r2SCAN+rVV10 run on Ge3Sn2S5Se5 [P3m1] finished: enthalpy of formation = -0.33 eV atom⁻¹
DFT (PBEsol) run on monoclinic Ta2NbC2N [Cm, No. 8] finished: enthalpy of formation = -0.63 eV atom⁻¹
revTPSS run on tetragonal InAsO4 [I-4, No. 82] (remark: doubtful: it includes the strain energy of another functional's geometry) finished: enthalpy of formation = -1.25 eV atom⁻¹ [observed: InAsO4 (phase not stated): formation enthalpy -233.8 kcal/mol (298 K)]
RPA@r2SCAN run on rock-salt HfC [Fm-3m, No. 225] finished: enthalpy of formation = -1.04 eV atom⁻¹ [observed: formation enthalpy -1.08 eV/atom (NaCl-type)]
PET-OMat-S (machine-learned potential) run on TaW2VP4 [P-6m2] finished: enthalpy of formation = -0.65 eV atom⁻¹
PET-OMat-S (machine-learned potential) run on monoclinic Ta2CrMn2V [C2/m, No. 12] finished: enthalpy of formation = -0.23 eV atom⁻¹
DFT-LDA run on trigonal SnPt2Se6 [P-3m1, No. 164] (remark: doubtful: it includes the strain energy of another functional's geometry) finished: enthalpy of formation = -0.37 eV atom⁻¹
hybrid DFT (HSE06) run on trigonal CdGeTeO6 [P312, No. 149] finished: enthalpy of formation = -1.31 eV atom⁻¹